Simulation summary

1. Ga(NMe2)3 adsorbed on hydroxylated wurtzite ZnO(10-10), with 3.0 terminal OH, 3.0 bridging OH and 3.0 H2O per nm², coverage 0.75 × 10¹⁴ cm⁻², molecular state: HSE06-D3//r2SCAN+rVV10 (remark: not checked against measurements; counts from the monomer, though the vapour can be largely dimers; at best metastable, as a reacted form is lower in r2SCAN+rVV10; a bond of the surface opens) adsorption energy (negative if bound) -1.60 eV
2. SiClF₃ adsorbed on the (110) facet of Mo₅Si₃ with Si as the terminating layer: RPBE//rev-vdW-DF2 (remark: the same calculation in rev-vdW-DF2 missed its lab check) adsorption energy (negative if bound) 0.13 eV, formation energy (against HF(g), SiH4(g), HCl(g) and H2(g)) -4.03 eV